Calculated properties

When monoclinic Ca2PdGa3 in Cm is calculated with DFT-r2SCAN, the mean Bader charge (Ca) is 1.37 e, the mean Bader charge (Pd) is -1.19 e and the mean Bader charge (Ga) is -0.52 e.

When monoclinic CsC2N5 in C2/c is calculated with DFT-r2SCAN, the mean Bader charge (Cs) is 0.91 e, the mean Bader charge (C) is 1.05 e and the mean Bader charge (N) is -0.60 e.